First-principles data

decomposition of adsorbed Ru(cyclo[C(CHCH3)CHCHCHCHCH])(1,3-cyclohexadiene) to adsorbed Ru(1,3-cyclohexadiene) and adsorbed cyclo[C(CHCH3)CHCHCHCHCH] on the (10-11) surface of ruthenium, chd: 1,3-cyclohexadiene by optB88-vdW//rev-vdW-DF2 (remark: this method puts whole depositions too far uphill) => reaction energy with each species adsorbed separately -0.39 eV
cyclo[C(CH2CH3)(SiI)CHCHCHCH]* → cyclo[C(CH2CH3)(Si)CHCHCHCH]* + I* on the Si-terminated (111) surface of NiSi2 by optB88-vdW//rev-vdW-DF2 (remark: not checked against measurements) => reaction energy with each species adsorbed separately -0.01 eV
loss of one H atom from adsorbed SiHCl to the surface, forming SiCl* and H*, on Si-terminated TaSi2(10-12) by rev-vdW-DF2 (remark: not checked against measurements) => reaction energy with each species adsorbed separately -0.28 eV
the reaction C2H5* → C2H4* + H* on Al/Ir-terminated IrAl(110) by RPBE//rev-vdW-DF2 (remark: not checked against measurements) => reaction energy with each species adsorbed separately -0.49 eV
elementary step CH2CH* + * → C2H2* + H* on Ir(211) by optB88-vdW//rev-vdW-DF2 (remark: not checked against measurements) => reaction energy with each species adsorbed separately -0.27 eV
bare C54-TiSi2(001), reaction Hf(NMe2)4 → C8H23HfN4* + H* (by C-H scission; Hf(NMe2)4 = tetrakis(dimethylamido)hafnium) at a full inhibitor layer of butylphosphonic acid (bound by BuPO3H2 → PC4H10O3* + H*; 3.8 per nm²), 1.57 nm² cell by r2SCAN+rVV10 (remark: not checked against measurements; the slab has a lower form) => energy change of reaction from isolated reactants to adsorbed products 0.22 eV
the reaction CNH* → CN* + H* on Co/Si-terminated CoSi(100) by rev-vdW-DF2 (remark: not checked against measurements) => reaction energy with each species adsorbed separately 0.38 eV
the reaction Nb(CH3)3Cl* → Nb(CH3)3* + Cl* on Si-terminated NbSi2(10-12) by optB88-vdW//rev-vdW-DF2 (remark: this method puts whole depositions too far uphill; the surface itself rearranges) => reaction energy with each species adsorbed separately -0.55 eV